DFT results

TaCoSrO5 [C2/c, no. 15]
functional: r2SCAN+U
remark: elastically unstable
D_calc: 6.22 g cm⁻³

Ni12Sn3Sb [P4/mmm]
functional: r2SCAN
PDOS(EF) of nickel 3d orbitals per eV per atom of Ni: 0.30
PDOS(EF) of tin 5s orbitals per eV per atom of Sn: 0.002
PDOS(EF) of tin 5p orbitals per eV per atom of Sn: 0.11
PDOS(EF) of antimony 5s orbitals per eV per atom of Sb: 0.005
PDOS(EF) of antimony 5p orbitals per eV per atom of Sb: 0.23

Al2Mg [P6_3/mmc, no. 194]
functional: r2SCAN
absorptive part of the interband relative permittivity at 0.5 eV: 214
absorptive part of the interband relative permittivity at 0.75 eV: 150
absorptive part of the interband relative permittivity at 1 eV: 95
absorptive part of the interband relative permittivity at 1.25 eV: 68
absorptive part of the interband relative permittivity at 1.5 eV: 42
absorptive part of the interband relative permittivity at 2 eV: 22

Sn4Pt2Mn [R-3m, no. 166]
functional: r2SCAN
N(EF) including spin-orbit coupling: 0.24 per eV per atom